First-principles data

IMnTe (Pmmn, #59) | r2SCAN+rVV10 | I-site V_zz -30.4 ×10²¹ V/m² | EFG asymmetry (I) 0.07 | I quadrupolar coupling constant C_Q (absolute value) 506 MHz | highest ν_NQR(I) 152 MHz
Ba3Cu2Pt7 (R-3m, #166) | r2SCAN | Cu-site V_zz -5.04 ×10²¹ V/m² | EFG asymmetry (Cu) 0.00 | Cu quadrupolar coupling constant C_Q (absolute value) 26.8 MHz | highest ν_NQR(Cu) 13.4 MHz
Ba2CaS4Sn (P2/m, #10) | r2SCAN+rVV10 | Ca-site V_zz 0.72 ×10²¹ V/m² | EFG asymmetry (Ca) 0.02 | Ca quadrupolar coupling constant C_Q (absolute value) 0.713 MHz | highest ν_NQR(Ca) 0.153 MHz | Sn-site V_zz 0.30 ×10²¹ V/m² | EFG asymmetry (Sn) 0.59
CuHf2Zr (P4/mmm, #123) | r2SCAN | Hf-site V_zz 4.03 ×10²¹ V/m² | EFG asymmetry (Hf) 0.00 | Hf quadrupolar coupling constant C_Q (absolute value) 329 MHz | highest ν_NQR(Hf) 70.4 MHz | Zr-site V_zz -4.08 ×10²¹ V/m² | EFG asymmetry (Zr) 0.00
AlBa2CuZn6 (R-3m, #166) | r2SCAN | Ba-site V_zz -7.51 ×10²¹ V/m² | EFG asymmetry (Ba) 0.00 | Ba quadrupolar coupling constant C_Q (absolute value) 42.9 MHz | highest ν_NQR(Ba) 21.4 MHz | Cu-site V_zz 0.96 ×10²¹ V/m² | EFG asymmetry (Cu) 0.00
ordered Cs0.2Rb0.8I (Immm, #71) | r2SCAN+rVV10 | Cs-site V_zz 2.10 ×10²¹ V/m² | EFG asymmetry (Cs) 0.78 | Cs quadrupolar coupling constant C_Q (absolute value) 0.174 MHz | highest ν_NQR(Cs) 0.035 MHz
C16H20CoN14S2 (P-1, #2) | r2SCAN+rVV10 | Co-site V_zz 11.3 ×10²¹ V/m² | EFG asymmetry (Co) 0.32 | Co quadrupolar coupling constant C_Q (absolute value) 115 MHz | highest ν_NQR(Co) 24.4 MHz | S-site V_zz 20.7 ×10²¹ V/m² | EFG asymmetry (S) 0.07
Al4LaPd2Si (P4/nmm, #129) | r2SCAN | La-site V_zz 12.6 ×10²¹ V/m² | EFG asymmetry (La) 0.00 | La quadrupolar coupling constant C_Q (absolute value) 62.5 MHz | highest ν_NQR(La) 13.4 MHz | Al-site V_zz 1.67 ×10²¹ V/m² | EFG asymmetry (Al) 0.48
BCoFe (Fmmm, #69) | r2SCAN | Fe-site V_zz 4.09 ×10²¹ V/m² | EFG asymmetry (Fe) 0.34 | Co-site V_zz 0.94 ×10²¹ V/m² | EFG asymmetry (Co) 0.99 | Co quadrupolar coupling constant C_Q (absolute value) 9.53 MHz | highest ν_NQR(Co) 1.83 MHz
LaNiSn (Pnma, #62) | r2SCAN | La-site V_zz 9.95 ×10²¹ V/m² | EFG asymmetry (La) 0.90 | La quadrupolar coupling constant C_Q (absolute value) 49.6 MHz | highest ν_NQR(La) 9.70 MHz | Ni-site V_zz -1.72 ×10²¹ V/m² | EFG asymmetry (Ni) 0.72
Sc6GeSe2S3 (C2/m) | r2SCAN | Ge-site V_zz -0.86 ×10²¹ V/m² | EFG asymmetry (Ge) 0.62 | Ge quadrupolar coupling constant C_Q (absolute value) 4.08 MHz | highest ν_NQR(Ge) 0.659 MHz | Se-site V_zz 1.56 ×10²¹ V/m² | EFG asymmetry (Se) 0.09
Y2RhCu (P21/m) | r2SCAN | Rh-site V_zz 4.46 ×10²¹ V/m² | EFG asymmetry (Rh) 0.38 | Cu-site V_zz 3.73 ×10²¹ V/m² | EFG asymmetry (Cu) 0.92 | Cu quadrupolar coupling constant C_Q (absolute value) 19.8 MHz | highest ν_NQR(Cu) 11.2 MHz